{"formula": "NiNbP", "sg": "Pnma", "xc": "r²SCAN", "crystal density [g/cm^3]": 7.86, "decomposition energy (negative if stable) [meV atom⁻¹]": -37, "cohesion energy [eV/atom]": 5.74, "D(EF) [per eV per atom]": 0.17}
{"formula": "RhRb₃H₄", "sg": "I4/mmm", "xc": "r²SCAN", "formation energy from the elements [eV/atom]": -0.29}
{"formula": "Hg₃Na₅", "sg": "I4/mcm", "xc": "GGA-PBE", "formation energy from the elements [eV/atom]": -0.21}
{"formula": "UPaRaO₆", "sg": "P4/nmm", "xc": "r2SCAN+U", "volume per atom [A^3/atom]": 18.2}